DFT results

A (112) slab of tetragonal Ti2NbZn in I4/mmm was studied in r²SCAN, where its surface energy equals 2.00 J/m².

Within r²SCAN, the (10-1) surface of Li5GaGe2O8 in P21 is found to have a surface energy of 0.91 J/m².

The (114) surface of Ni5B3 in I4/mcm (no spin) was studied in r²SCAN, where its surface energy equals 2.31 J/m².

Within r²SCAN, a (021) slab of orthorhombic Sc3Se in Pnma is found to have a surface energy of 1.13 J/m².

A (001) slab of monoclinic monocalcium gallate in P21 was studied in r²SCAN, where its surface energy equals 1.15 J/m².

A (20-3) slab of monoclinic Ni2V4O9 in Cc was studied in r2SCAN+rVV10, where its surface energy equals 1.49 J/m².

Within r²SCAN, the (100) surface of Ta4CoBe in P4/mcc (no spin) is found to have a surface energy of 2.99 J/m².

A (001) slab of triclinic Cs2Bi2O5 in P1 was studied in r²SCAN (remark: may be polar), where its surface energy equals 0.27 J/m².

A (10-11) slab of hexagonal SrPd2Pt3 in P6/mmm was studied in r²SCAN, where its surface energy equals 1.62 J/m².

A (130) slab of orthorhombic Ti2TaTl in Cmcm was studied in r²SCAN, where its surface energy equals 1.84 J/m².

A (103) slab of orthorhombic La3Rh4Ge4 in Immm was studied in r²SCAN, where its surface energy equals 1.25 J/m².

Within r2SCAN+rVV10, the (110) surface of MgTe in Fm-3m is found to have a surface energy of 0.55 J/m².

Within GGA-PBEsol, a (010) slab of monoclinic Sc8As4S3 in C2/m is found to have a surface energy of 0.73 J/m².

Within r²SCAN, the (11-29) surface of Cs2K7 in R-3m is found to have a surface energy of 0.10 J/m².

Within r²SCAN, a (001) slab of B11 ZrAg in P4/nmm is found to have a surface energy of 1.30 J/m².

A (001) slab of monoclinic sulfur(VI) oxide in P21/c was studied in r2SCAN+rVV10, where its surface energy equals 0.12 J/m².

The (001) surface of YMgSn2 in I-42m was studied in r²SCAN, where its surface energy equals 0.79 J/m².

The (001) surface of Hf3ZnN in Cmcm was studied in r²SCAN, where its surface energy equals 2.17 J/m².

A (101) slab of orthorhombic YCoSi2 in Cmcm (spin-restricted) was studied in r²SCAN, where its surface energy equals 1.65 J/m².

Within r²SCAN, a (10-11) slab of trigonal Sr2InGe3 in P3m1 is found to have a surface energy of 0.57 J/m².

A (101) slab of tetragonal TlAg16Ga7B8Se32 in I-4 was studied in r²SCAN, where its surface energy equals 0.37 J/m².

A (100) slab of monoclinic Ti8CN2 in C2/m was studied in r²SCAN, where its surface energy equals 2.05 J/m².

Within RPBE, a (001) slab of tetragonal BiIn3Se2 in I4/mmm is found to have a surface energy of 0.13 J/m².

Within r²SCAN, the (001) surface of KPtN in P42/mmc is found to have a surface energy of 0.50 J/m².

Within r²SCAN, a (151) slab of orthorhombic Sr3Rh2Sn7 in Cmmm is found to have a surface energy of 0.65 J/m².

The (021) surface of Zn8Ta15WN32 in Cm was studied in r²SCAN, where its surface energy equals 1.64 J/m².

Within r²SCAN, the (201) surface of Zr5TaSi4 in P4/m is found to have a surface energy of 2.07 J/m².

Within r2SCAN+rVV10, a (0001) slab of trigonal LiTi2Cl6 in P-31m is found to have a surface energy of 0.11 J/m².

A (111) slab of L12 LiAl3 was studied in r²SCAN, where its surface energy equals 0.81 J/m².

Within r²SCAN, the (102) surface of CuHgSe2 in I-42d is found to have a surface energy of 0.34 J/m².

Within r²SCAN, a (211) slab of tetragonal Al2AsSe in P4/mmm is found to have a surface energy of 0.33 J/m².

Within r²SCAN, the (001) surface of RbAgS3 in C2/c is found to have a surface energy of 0.14 J/m².